{"formula": "Ca3Cu2Ni2As4", "sg": "P-3m1", "case": "Ti substituting for Ca (Ti_Ca) (next to 6 As and 6 Cu), 1 out of 9", "xc": "DFT-r2SCAN", "ΔE_sub [eV]": 2.13}
{"formula": "α-NbPd3", "case": "Hf substituting for Pd (Hf_Pd) (site 1 of 2), 1 out of 27", "xc": "DFT-PBEsol", "ΔE_sub [eV]": 0.38}
{"formula": "LiNbO3-type ZnTiO3", "sg": "R3c", "case": "Sc substituting for Zn, 1 in 8", "xc": "SevenNet-0+D3(BJ) (machine-learned potential)", "ΔE_sub [eV]": -5.04}
{"formula": "NbCo5", "sg": "C2/c", "case": "Ru substituting for Co (Ru_Co) (next to 10 Co and 2 Nb), 1 out of 30", "xc": "DFT-PBEsol", "ΔE_sub [eV]": 0.10}
{"formula": "Mg3TiNi4", "sg": "P4/mmm", "case": "Fe substituting for Ni (Fe_Ni) (9-fold site), 1 out of 16", "xc": "MACE-MPA-0 (machine-learned potential)", "ΔE_sub [eV]": 0.51}
{"formula": "inverse trirutile WV2O6", "case": "Ta substituting for W (Ta_W), 1 out of 4", "xc": "DFT-HSE06", "remark": "doubtful: it includes the strain energy of another functional's geometry", "ΔE_sub [eV]": -2.06}
{"formula": "BaTaSe3", "sg": "P63/mmc", "case": "Sr substituting for Ba (Sr_Ba), 1 out of 6", "xc": "BEEF-vdW", "remark": "doubtful: it includes the strain energy of another functional's geometry", "ΔE_sub [eV]": 0.47}
{"formula": "RuSi4P4", "sg": "P1", "case": "As substituting for P (site 4 of 4), 1 in 24", "xc": "r2SCAN+SOC", "remark": "doubtful: it includes the strain energy of another functional's geometry", "ΔE_sub [eV]": 0.51}